Calculated properties

| formula | symmetry | method | mean energy for a set of vacant lattice sites [eV] |
|---|---|---|---|
| orthorhombic Ag₄In | Pnma | r2SCAN | 0.41 |